Simulation summary

Q: What does r²SCAN+D4 give for GeTe (Pnma)?
A: The formation energy per atom is -0.02 eV atom⁻¹.
In experiments on GeTe (R3m), the formation enthalpy is -7.8 kcal/mol (298 K).

Task: estimate the DFT (PBEsol) result for CsPt2 (P6/mmm) (remark: the magnetic order is undecided).
Answer: net spin moment 0.00 Bohr magnetons per atom

Q: What does band alignment in G0W0 (on r²SCAN's bands) give for the (0001) face of InSnF$_{3}$ (R$\bar{3}$) (against: Si)?
A: The ionization energy (G0W0) is 6.28 eV, the E$_{vac}$ − E$_{CBM}$ (G_0W_0) is 2.52 eV, the ΔE$_{c}$ relative to Si (G₀W₀, lowest-energy surface) is 2.10 eV, the G0W0 valence band offset E$_{v}$(Si) − E$_{v}$(material) for the most stable surface is 0.35 eV and the lowest carrier injection barrier from silicon in single-shot GW is 0.35 eV.

Q: What does DFT (r2SCAN) give for Y$_{3}$AlO$_{6}$ (Cmc2$_{1}$)?
A: The self-trapping energy of the hole polaron is 0.62 eV and the energy of the self-trapped hole level above the valence band maximum is 1.93 eV.

Task: estimate the DFT (PBEsol) result for LiAl$_{3}$Ti$_{2}$O$_{9}$ (P$\bar{3}$).
Answer: volumetric mass density 3.89 g/cm^3

Task: estimate the DFT (r2SCAN) result for La$_{2}$B$_{12}$H (I4/mmm) (no spin).
Answer: formation energy per atom -0.49 eV atom⁻¹

Q: What does r²SCAN+rVV10 give for the (100) face of NaCl-type ZrS?
A: The surface energy σ is 0.46 J m⁻².

Task: estimate the DFT code (r²SCAN) result for −1.5% strained Si(111) with a mixed 2:1 H/SH termination.
Answer: E$_{vac}$ − E$_{CBM}$ 4.25 eV

Task: estimate the r²SCAN+rVV10 result for CrTiO$_{5}$ (P$\bar{1}$).
Answer: mean atomic volume 11.6 Å^3/atom

Q: What does r²SCAN+rVV10 give for CsTaN$_{2}$ (I$\bar{4}$2d)?
A: The volumetric mass density is 6.78 g/cm^3, the decomposition energy (negative if stable) is -256 meV per atom and the cohesive energy is 5.85 eV atom⁻¹.

Task: estimate the VASP (PBEsol) result for ZnTe–ZnSe alloy (11% ZnSe) doped with P to 10^17.62 cm⁻³ and grown at 1000 °C at anion share 0.27 (remark: in holes, at the solubility limit).
Answer: log10 of the doping limit in cm⁻³ 20.22

Q: What does DFT (r2SCAN) give for Cd$_{2}$GeO$_{4}$ (Cmcm)?
A: The volumetric mass density is 6.42 g/cm^3, the decomposition energy (negative if stable) is 32 meV per atom and the cohesive energy is 4.02 eV atom⁻¹.
As measured, Cd2GeO4 (olivine, Pnma) has a density of 6.4 g/cm³ (direct density measurement).